AM05 gives Cu4Sc3Y [#123] a mean density of states in a window of roughly ±0.2 eV centred on EF of 0.655 states/eV per atom. LDA predicts that MoRu2Ni [P4/mmm] has a mean density of states in a window of roughly ±0.2 eV centred on EF of 0.704 states/eV per atom and a mean Fermi velocity ⟨vF⟩ of 4.425 10⁵ m/s. PBEsol gives HfPt3Sn3Zr2 [#38] a mean density of states in a window of roughly ±0.2 eV centred on EF of 0.524 states/eV per atom. r2SCAN gives BaNiP2V [#119] ((110) biaxial strain, ε∥ = +1.6%, ε⊥ = 0) a mean density of states in a window of roughly ±0.2 eV centred on EF of 0.347 states/eV per atom, a spin polarisation in the vicinity of the Fermi level of 53.92 %, a largest single-site spin moment (m_max) of 1.310 μB, an energy relative to the unstrained structure of 5.488 meV/atom and a mean in-plane normal stress in the tension-positive convention of 2.709 GPa. r²SCAN+SOC gives Nb2Pb [#139] a mean density of states in a window of roughly ±0.2 eV centred on EF of 0.411 states/eV per atom and a mean Fermi velocity ⟨vF⟩ of 4.389 10⁵ m/s. WC predicts that PPbSr [#129] has a mean density of states in a window of roughly ±0.2 eV centred on EF of 0.263 states/eV per atom. SCAN gives Cs2KAuF6 [Fm-3m] (remark: doubtful: a missing or small moment may come from starting with too little spin, or none) a mean density of states in a window of roughly ±0.2 eV centred on EF of 1.052 states/eV per atom. v2-sregTM predicts that Zr2Fe2Al [Immm] has a mean density of states in a window of roughly ±0.2 eV centred on EF of 0.704 states/eV per atom. LAK gives CoMn5 [#189] a mean density of states in a window of roughly ±0.2 eV centred on EF of 1.173 states/eV per atom. rVV10 predicts that AuCl6Ti [#2] has a mean density of states in a window of roughly ±0.2 eV centred on EF of 0.394 states/eV per atom, a spin polarisation in the vicinity of the Fermi level of 13.28 %, a GH of 13.27 GPa, an E_VRH of 34.14 GPa, a largest single-site spin moment (m_max) of 0.278 μB and a Poisson's ratio νH in the Hill approximation of 0.287. LDA+SOC gives VW2 [#164] a mean density of states in a window of roughly ±0.2 eV centred on EF of 0.508 states/eV per atom and a mean Fermi velocity ⟨vF⟩ of 6.172 10⁵ m/s. LAK predicts that AuGaV [#189] (lattice parameters set to VIrGa values) has a mean density of states in a window of roughly ±0.2 eV centred on EF of 0.785 states/eV per atom, a spin polarisation in the vicinity of the Fermi level of 66.87 % and a largest single-site spin moment (m_max) of 2.148 μB. TM predicts that TiZr2Al [I4/mmm] has a mean density of states in a window of roughly ±0.2 eV centred on EF of 0.965 states/eV per atom and a mean Fermi velocity ⟨vF⟩ of 2.863 10⁵ m/s. HSEsol+SOC gives As2C2Ti3W [#156] a mean density of states in a window of roughly ±0.2 eV centred on EF of 0.171 states/eV per atom. PBEsol gives C4SiTaTi2 [#156] a mean density of states in a window of roughly ±0.2 eV centred on EF of 0.288 states/eV per atom. HSE06 predicts that BaInGa3 [I-4m2] (+3% biaxial strain in the (001) plane, other dimensions held) has a mean density of states in a window of roughly ±0.2 eV centred on EF of 0.251 states/eV per atom, an energy relative to the unstrained structure of 13.16 meV/atom and a mean in-plane normal stress in the tension-positive convention of 2.752 GPa. vdW-DF2 predicts that PtTiZn [#63] (lattice parameters set to HfPtZn values) has a mean density of states in a window of roughly ±0.2 eV centred on EF of 0.750 states/eV per atom. r2SCAN gives C4Si2TaTi [#156] a mean density of states in a window of roughly ±0.2 eV centred on EF of 0.277 states/eV per atom. LDA predicts that BaF2Mg [#166] has a mean density of states in a window of roughly ±0.2 eV centred on EF of 0.115 states/eV per atom, a GH of 17.64 GPa, an E_VRH of 47.56 GPa, an elastic constant C11 of 81.77 GPa, an elastic constant C12 of 45.36 GPa and an elastic constant C13 of 37.19 GPa. r²SCAN+SOC gives IrO4Ru [#65] a mean density of states in a window of roughly ±0.2 eV centred on EF of 0.454 states/eV per atom. HSE06 predicts that AgMg3Si2Y3 [#189] has a mean density of states in a window of roughly ±0.2 eV centred on EF of 0.240 states/eV per atom. TM predicts that CuLaP [#194] (lattice parameters set to LaRhP values) (remark: doubtful: the average over energy may be far from the value at the Fermi level itself, and can even change the other way) has a mean density of states in a window of roughly ±0.2 eV centred on EF of 0.824 states/eV per atom. rev-vdW-DF2 gives Au2CdLa [#225] a mean density of states in a window of roughly ±0.2 eV centred on EF of 0.763 states/eV per atom and a mean Fermi velocity ⟨vF⟩ of 5.608 10⁵ m/s. MS-PBEl predicts that Mo5Ta [#123] has a mean density of states in a window of roughly ±0.2 eV centred on EF of 0.533 states/eV per atom. HSE06 predicts that molybdenum trisulfide [#74] ((001) biaxial strain, ε = -1%) has a mean density of states in a window of roughly ±0.2 eV centred on EF of 0.558 states/eV per atom, an energy relative to the unstrained structure of 2.324 meV/atom and a mean in-plane normal stress in the tension-positive convention of -1.839 GPa. r²SCAN+SOC predicts that Co3IrNb4 [#139] (uniaxial strain ∥ [110]: -1.5%) has a mean density of states in a window of roughly ±0.2 eV centred on EF of 0.946 states/eV per atom, an energy relative to the unstrained structure of 0.774 meV/atom and a σ (uniaxial, tension positive) of -1.098 GPa. N12 predicts that tetragonal YC2 [I4/mmm] has a mean density of states in a window of roughly ±0.2 eV centred on EF of 0.256 states/eV per atom and a mean Fermi velocity ⟨vF⟩ of 9.260 10⁵ m/s. r2SCAN gives CInLa [#129] (remark: doubtful) a mean density of states in a window of roughly ±0.2 eV centred on EF of 0.535 states/eV per atom. LDA predicts that LaY2NC2 [P-3m1] (-2% biaxial strain in the (0001) plane) has a mean density of states in a window of roughly ±0.2 eV centred on EF of 1.113 states/eV per atom, an energy relative to the unstrained structure of 10.54 meV/atom and a mean in-plane normal stress in the tension-positive convention of -5.162 GPa. WC predicts that AlNb6Sb [#200] (lattice parameters set to Nb6WAl values) has a mean density of states in a window of roughly ±0.2 eV centred on EF of 1.342 states/eV per atom. r2SCAN gives NiAs-type BiRh [#194] a mean density of states in a window of roughly ±0.2 eV centred on EF of 0.575 states/eV per atom and a mean Fermi velocity ⟨vF⟩ of 6.791 10⁵ m/s. AM05 gives Cl5ORb2W [#107] a mean density of states in a window of roughly ±0.2 eV centred on EF of 0.441 states/eV per atom.